Computed values

Compound  Symmetry  System  Functional  Remark  Result
ScAu2Zn  Fm-3m  Ta substituting for Sc, 1 in 8  PET-MAD-S 1.6 (machine-learned potential)  -  substitution energy 2.4 eV
orthorhombic NbNi4  Imma, No. 74  -  PBEsol  -  bulk modulus 231 GPa
orthorhombic Ru2Co3NiAl6  Pmmm, No. 47  neutral vacant Al site (next to 6 Al, 4 Co, 2 Ni and 2 Ru), 24 atoms/cell  HISS  -  density of states within about 0.4 eV of the Fermi level 0.238 states/eV per atom
hexagonal Pd3Ni  P6_3/mmc, No. 194  -  r2SCAN  -  largest spin moment on one atom 1.048 μB
NaH4AsO5  P21/m  N substituting for O (next to 1 As and 3 H), 10% N  PBEsol  -  net spin moment of the cell 1 μB; largest spin moment on one atom 0.461 μB
monoclinic Ag3Pt2Cu3  C2/m, No. 12  -  BEEF-vdW  -  density of states within about 0.4 eV of the Fermi level 0.357 states/eV per atom; energy of mixing from Pt5Cu3 and Ag5Cu3 in the R-3m structure 15.52 meV/atom
triclinic Sn3Ge8Si3  P1, No. 1  -  PBEsol  -  density of states within about 0.4 eV of the Fermi level 0.101 states/eV per atom
cubic Ti3Zn3N  Fd-3m, No. 227  -  MS-B86bl  -  density of states within about 0.4 eV of the Fermi level 0.693 states/eV per atom
brownmillerite-type Ca2Al2O5  -  Nb atom occupying a Ca lattice site, sublattice concentration 1/8  PBEsol  -  net spin moment of the cell 3 μB
cubic LiFe3C  Pm-3m, No. 221  -  r2SCAN  -  density of states within about 0.4 eV of the Fermi level 0.712 states/eV per atom; spin polarisation near the Fermi level -59.76 %; largest spin moment on one atom 2.749 μB
monoclinic ordered CdSe0.2S0.4Te0.4  Cm, No. 8  -  SevenNet-l3i5+D3(BJ) (machine-learned potential)  -  formation energy -0.5 eV/atom
trigonal ordered InSe0.75S0.25  P-3m1, No. 164  neutral vacant Se site (site 1 of 3), supercell size: 48 atoms, reference: pure elements  rVV10  -  formation energy 2.0 eV
monoclinic Pb7S2Se2Te3  C2/m, No. 12  neutral Se-on-S antisite, supercell size: 42 atoms, reference: pure elements  r2SCAN  -  formation energy 0.0 eV
SnGe2Si5  P-42m  -  PET-OMAD-S (machine-learned potential)  -  formation energy 0.1 eV/atom
tetragonal Zr3In2Al  P4/mmm, No. 123  neutral Al-on-Zr antisite (next to 8 In and 4 Zr), supercell size: 24 atoms, reference: pure elements  PET-OMat-S (machine-learned potential)  -  formation energy 0.4 eV
trigonal ordered AlP0.25As0.25Sb0.5  P3m1, No. 156  neutral vacant Al site (next to 3 P and 1 Sb), 32 atoms/cell  PBEsol0  -  theoretical widest gap near the Fermi level 0.982 eV; theoretical gap between filled and empty levels 0.000 eV
orthorhombic Sc4PtAu3  Pmmm, No. 47  neutral Au-on-Sc antisite (next to 6 Au, 2 Pt and 6 Sc), 32 atoms/cell  HISS  -  density of states within about 0.4 eV of the Fermi level 0.439 states/eV per atom
cubic double perovskite Sr2AlTaO6  -  Fe atom occupying a Ta lattice site, sublattice concentration 1/4  r2SCAN  -  net spin moment of the cell 3 μB; largest spin moment on one atom 2.474 μB
monoclinic Mg2Y2Cu  C2/c, No. 15  neutral Cu-on-Y antisite, supercell size: 30 atoms, reference: pure elements  SG4  doubtful: it includes the strain energy of another functional's geometry  formation energy 1.2 eV
orthorhombic Zr3AlC  Cmcm, No. 63  -  PBEsol  -  density of states within about 0.4 eV of the Fermi level 0.713 states/eV per atom
monoclinic YPd4Zn8  C2/m, No. 12  Mg atom occupying a Zn lattice site (12-fold site), sublattice concentration 1/16  r2SCAN  -  lattice constant a 10.26 Å; lattice constant b 8.707 Å; lattice constant c 5.422 Å; mean distance from the doped site to its 12 nearest neighbours 2.860 Å; change in volume per atom 1.143 %
cubic CaYIr(110) surface  F-43m, No. 216  film thickness 21.4 Å  PBEsol  -  theoretical band gap 0.0 eV
orthorhombic W3RhB3  Cmcm, No. 63  neutral W-on-Rh antisite, 42 atoms/cell  HSE06  -  density of states within about 0.4 eV of the Fermi level 0.298 states/eV per atom
tetragonal Zr2CuS4  I4_1/amd, No. 141  Cd atom occupying a Cu lattice site, sublattice concentration 1/4  PBEsol  -  density of states within about 0.4 eV of the Fermi level 0.404 states/eV per atom